DFT results

r2SCAN meta-GGA predicts that the (0001) face of Rh$_2$Bi$_3$ (P6$_3$/mmc) has a work function of 4.15 eV.

HSE06 hybrid DFT predicts that Zn2NI (Pnma) has a calculated band gap of 3.00 eV.

r²SCAN+rVV10 gives Hg$_8$Zn$_3$TiTe$_{12}$ (P1) a bulk modulus of 45 GPa.

r2SCAN meta-GGA gives the (111) face of Sc$_3$In (Pm$\bar{3}$m) (slab: large) an adsorption energy of S by r2SCAN of -3.63 eV.

HSE06 hybrid DFT predicts that AgCd$_2$AlSe$_4$ (I$\bar{4}$2m) has a calculated least direct gap of 1.83 eV and a calculated band gap with spin-orbit coupling of 1.76 eV.

r2SCAN meta-GGA gives the (113) face of La$_2$TiPd$_9$ (P4/mmm) a work function of 3.85 eV.

r2SCAN meta-GGA gives Co$_2$TiSn (P4/mmm) a net moment of 0.00 μB/atom. When Co2TiSn (full Heusler, Fm-3m) is measured, the saturation moment per atom is 0.49 μB.

HSE06 hybrid DFT gives Ba$_4$Zr$_3$O$_{10}$ (I4/mmm) a calculated least direct gap of 4.90 eV.

PBEsol, with the gap widened to HSE06's gives Cd$_4$BeTe$_5$ (I$\bar{4}$) (carriers: electrons) an electronic permittivity with the gap widened to HSE06's of 7.2 and a static permittivity with the gap widened to HSE06's of 10.2.

r2SCAN meta-GGA gives the (131) face of Nb$_5$Ge (Cmmm) a work function of 4.45 eV.

r2SCAN meta-GGA predicts that Fe$_3$Al$_3$Ge$_2$ (P$\bar{1}$) has a net moment of 0.00 μB/atom.

r2SCAN meta-GGA predicts that In2Mo3O12 (Pbcn) has an electron self-trapping energy of 0.76 eV and a depth of the self-trapped electron's level of 1.82 eV.

r2SCAN meta-GGA gives a neutral O monovacancy (VO) in Ni$_{15}$O$_{16}$ (R$\bar{3}$m) a change of the net moment by a vacancy of 2 μB.

derived from HSE06, and from the study of self-trapping (r²SCAN, with the carrier's self-interaction removed), with any spin-orbit correction predicts that Mg$_8$Se$_7$S (F$\bar{4}$3m) has a calculated band gap, with any spin-orbit shift, less the depth of the self-trapped hole's level of 2.91 eV.

derived from HSE06, and from a hydrogen-like model (on r²SCAN's band mass), and from the study of a defect (r²SCAN, against HSE06's band edges) predicts that an interstitial H atom (H$_\text{i}$) in Cd$_2$Ta$_2$O$_7$ (Fd$\bar{3}$m) has a formation energy of H⁺ at hydrogen's donor level of 1.38 eV.

r²SCAN+rVV10 gives Ag$_2$Pt$_3$IrSe$_8$ (R$\bar{3}$m) a shear modulus of 23 GPa and a Young's modulus of 64 GPa.